Computed values

* Nb3Pd2 (space group I4/mmm): PET-OMAD-S (machine-learned potential) stiffness matrix element C44 92.86 GPa, Poisson's ratio from the Hill-averaged bulk and shear moduli 0.354, longitudinal sound speed in the polycrystalline material 5.253 km/s, transverse wave speed c_T in a polycrystalline solid 2.494 km/s, Debye temperature (elastic) 330.7 K; vs experiment: Nb0.6Pd0.4 (alloy, α-Mn type, I-43m): Debye temperature = 333 K
* Sr6CSCl6 (space group P4/mmm): PBEsol stiffness matrix element C44 14.04 GPa, Poisson's ratio from the Hill-averaged bulk and shear moduli 0.260, longitudinal sound speed in the polycrystalline material 4.550 km/s, transverse wave speed c_T in a polycrystalline solid 2.592 km/s, Debye temperature (elastic) 281.5 K
* In4AsSb3 (space group I-42m): PBEsol stiffness matrix element C44 28.38 GPa, Poisson's ratio from the Hill-averaged bulk and shear moduli 0.295, estimated Vickers hardness (empirical correlation) 3.266 GPa, longitudinal sound speed in the polycrystalline material 3.625 km/s, transverse wave speed c_T in a polycrystalline solid 1.954 km/s, Debye temperature (elastic) 202.6 K
* Ta5WCr4 (space group P4/mmm): MACE-MPA-0 (machine-learned potential) stiffness matrix element C44 67.01 GPa, Poisson's ratio from the Hill-averaged bulk and shear moduli 0.338, longitudinal sound speed in the polycrystalline material 5.223 km/s, transverse wave speed c_T in a polycrystalline solid 2.587 km/s, Debye temperature (elastic) 347.2 K
* KPtH3 (space group P63/mmc), on the lattice of KPdH3: PBEsol stiffness matrix element C44 4.98 GPa, Poisson's ratio from the Hill-averaged bulk and shear moduli 0.295
* MgAuSb (space group P63mc): MACE-MPA-0 (machine-learned potential) stiffness matrix element C44 6.98 GPa, Poisson's ratio from the Hill-averaged bulk and shear moduli 0.405, longitudinal sound speed in the polycrystalline material 2.798 km/s, transverse wave speed c_T in a polycrystalline solid 1.119 km/s, Debye temperature (elastic) 132.0 K
* TaNi4 (space group R-3m): PET-OMat-S (machine-learned potential) stiffness matrix element C44 69.39 GPa, Poisson's ratio from the Hill-averaged bulk and shear moduli 0.350, longitudinal sound speed in the polycrystalline material 4.861 km/s, transverse wave speed c_T in a polycrystalline solid 2.333 km/s, Debye temperature (elastic) 336.0 K
* CrRh5 (space group P4/mmm): PET-OMat-S (machine-learned potential) stiffness matrix element C44 166.2 GPa, Poisson's ratio from the Hill-averaged bulk and shear moduli 0.251, longitudinal sound speed in the polycrystalline material 6.096 km/s, transverse wave speed c_T in a polycrystalline solid 3.515 km/s, Debye temperature (elastic) 486.1 K
* Al3B3Sb4As2 (space group P3m1): PET-OMAD-S (machine-learned potential) stiffness matrix element C44 25.23 GPa, Poisson's ratio from the Hill-averaged bulk and shear moduli 0.304, estimated Vickers hardness (empirical correlation) 4.916 GPa, longitudinal sound speed in the polycrystalline material 4.876 km/s, transverse wave speed c_T in a polycrystalline solid 2.588 km/s, Debye temperature (elastic) 310.3 K
* KLi2LaBr6 (space group R3): MACE-MPA-0 (machine-learned potential) stiffness matrix element C44 5.06 GPa, Poisson's ratio from the Hill-averaged bulk and shear moduli 0.347, longitudinal sound speed in the polycrystalline material 2.397 km/s, transverse wave speed c_T in a polycrystalline solid 1.160 km/s, Debye temperature (elastic) 122.9 K
* Ti10Si6C (space group P-31m): PET-OMat-S (machine-learned potential) stiffness matrix element C44 110.8 GPa, Poisson's ratio from the Hill-averaged bulk and shear moduli 0.199, longitudinal sound speed in the polycrystalline material 8.229 km/s, transverse wave speed c_T in a polycrystalline solid 5.046 km/s, Debye temperature (elastic) 679.1 K
* Ti2PdSb3 (space group P-4m2): PET-OMat-S (machine-learned potential) stiffness matrix element C44 35.47 GPa, Poisson's ratio from the Hill-averaged bulk and shear moduli 0.339, longitudinal sound speed in the polycrystalline material 4.300 km/s, transverse wave speed c_T in a polycrystalline solid 2.122 km/s, Debye temperature (elastic) 259.3 K
* Nb8Cu (space group I4/mmm): PET-OMat-S (machine-learned potential) stiffness matrix element C44 34.53 GPa, Poisson's ratio from the Hill-averaged bulk and shear moduli 0.398, longitudinal sound speed in the polycrystalline material 5.114 km/s, transverse wave speed c_T in a polycrystalline solid 2.109 km/s, Debye temperature (elastic) 272.5 K
* HfV2In (space group P4/mmm): PET-OMat-S (machine-learned potential) (remark: not the ground state) stiffness matrix element C44 80.72 GPa, Poisson's ratio from the Hill-averaged bulk and shear moduli 0.319
* Zr4Co2NiZn (space group R-3m): SevenNet-l3i5 (machine-learned potential) stiffness matrix element C44 24.17 GPa, Poisson's ratio from the Hill-averaged bulk and shear moduli 0.427, longitudinal sound speed in the polycrystalline material 4.689 km/s, transverse wave speed c_T in a polycrystalline solid 1.669 km/s, Debye temperature (elastic) 220.3 K
* CaLi (space group Pm-3m): LDA stiffness matrix element C44 13.09 GPa, Poisson's ratio from the Hill-averaged bulk and shear moduli 0.270, longitudinal sound speed in the polycrystalline material 4.837 km/s, transverse wave speed c_T in a polycrystalline solid 2.717 km/s, Debye temperature (elastic) 293.6 K
* Ta6WMo (space group I4/mmm): EAM (force field) stiffness matrix element C44 96.64 GPa, Poisson's ratio from the Hill-averaged bulk and shear moduli 0.333, longitudinal sound speed in the polycrystalline material 4.378 km/s, transverse wave speed c_T in a polycrystalline solid 2.190 km/s, Debye temperature (elastic) 282.6 K
* MgZn5Te6 (space group P3m1): MACE-MPA-0 (machine-learned potential) stiffness matrix element C44 15.95 GPa, Poisson's ratio from the Hill-averaged bulk and shear moduli 0.312, longitudinal sound speed in the polycrystalline material 3.714 km/s, transverse wave speed c_T in a polycrystalline solid 1.939 km/s, Debye temperature (elastic) 206.4 K
* Ta3Cr7FeAl (space group P3m1): SevenNet-0 (machine-learned potential) stiffness matrix element C44 31.49 GPa, Poisson's ratio from the Hill-averaged bulk and shear moduli 0.436, longitudinal sound speed in the polycrystalline material 5.150 km/s, transverse wave speed c_T in a polycrystalline solid 1.739 km/s, Debye temperature (elastic) 247.3 K
* TaCu5 (space group P-62m): EAM (force field) stiffness matrix element C44 43.48 GPa, Poisson's ratio from the Hill-averaged bulk and shear moduli 0.331, longitudinal sound speed in the polycrystalline material 4.259 km/s, transverse wave speed c_T in a polycrystalline solid 2.141 km/s, Debye temperature (elastic) 309.2 K
* In3Ga4N3As4 (space group R3m): PET-OMat-S (machine-learned potential) stiffness matrix element C44 21.73 GPa, Poisson's ratio from the Hill-averaged bulk and shear moduli 0.360, estimated Vickers hardness (empirical correlation) 3.241 GPa, longitudinal sound speed in the polycrystalline material 4.185 km/s, transverse wave speed c_T in a polycrystalline solid 1.956 km/s, Debye temperature (elastic) 239.9 K
* TiPdNiGa (space group F-43m): PBEsol stiffness matrix element C44 73.40 GPa, Poisson's ratio from the Hill-averaged bulk and shear moduli 0.420
* fluorite-type lanthanum dihydride (space group Fm-3m): LDA stiffness matrix element C44 47.56 GPa, Poisson's ratio from the Hill-averaged bulk and shear moduli 0.298, longitudinal sound speed in the polycrystalline material 4.556 km/s, transverse wave speed c_T in a polycrystalline solid 2.446 km/s, Debye temperature (elastic) 335.0 K; vs experiment: Debye temperature = 243 K
* Co2PtPd (space group P4/mmm): EAM (force field) stiffness matrix element C44 96.69 GPa, Poisson's ratio from the Hill-averaged bulk and shear moduli 0.358, longitudinal sound speed in the polycrystalline material 4.699 km/s, transverse wave speed c_T in a polycrystalline solid 2.209 km/s, Debye temperature (elastic) 314.8 K